{"compound": "K2GaCoO4", "space_group": "Pm", "method": "r2SCAN+rVV10", "remark": "doubtful: it includes the strain energy of another functional's geometry", "formation energy [eV/atom]": -1.62}
{"compound": "Mg2Hf2AsP3", "space_group": "Pm, no. 6", "method": "MN12-L", "density of states within about 0.2 eV of the Fermi level [states/eV per atom]": 0.107}
{"compound": "Rb2YSbTe4", "space_group": "P2/m, no. 10", "method": "DFT-r2SCAN", "volume [Å³/atom]": 37.8}
{"compound": "MgHfNi2", "space_group": "Fm-3m, no. 225", "method": "DFT-HSE06", "formation energy [eV/atom]": -0.32}
{"compound": "MgCdTeS", "space_group": "Pm, no. 6", "method": "DFT-HSE06", "volume [Å³/atom]": 29.7}
{"compound": "Al4BiSb3", "space_group": "I4mm, no. 107", "method": "rVV10", "density [g/cm³]": 4.952, "mean distance to the nearest neighbour [Å]": 2.811, "lattice constant a [Å]": 6.106, "lattice constant c [Å]": 12.27, "mean distance from the Al site to its 12 nearest neighbours [Å]": 3.398}
{"compound": "BaZnOSe", "space_group": "P63mc", "system": "on the lattice of BaZnOS", "method": "GW (G0W0@HSE06)", "calculated band gap [eV]": 4.07}
{"compound": "SiGe", "space_group": "Fmmm, no. 69", "system": "at 1 GPa", "method": "Tersoff (force field)", "remark": "doubtful: it relaxed to a cell whose proportions differ from the given one's by over 8%", "lowest optical phonon at the zone centre (negative if imaginary) [cm⁻¹]": 200.0}
{"compound": "NaIBr6", "space_group": "R-3", "method": "DFT-PBEsol", "remark": "without LO-TO splitting", "highest zone-center phonon [cm-1]": 210}
{"compound": "Na3AuTe2", "space_group": "R-3c", "method": "DFT-r2SCAN", "density [g/cm³]": 4.625, "mean distance to the nearest neighbour [Å]": 2.868, "lattice constant a [Å]": 8.403, "lattice constant c [Å]": 18.36, "mean distance from the Te site to its first shell of neighbours [Å]": 2.597}
{"compound": "Ga4AlP3As2", "space_group": "R3m, no. 160", "method": "DFT (LDA)", "hole mass (harmonic mean over directions) [m_e]": 0.160}
{"compound": "BaCa", "space_group": "Pm-3m, no. 221", "method": "DFT (LDA)", "density of states within about 0.2 eV of the Fermi level [states/eV per atom]": 1.629, "mean Fermi velocity [10⁵ m/s]": 2.615}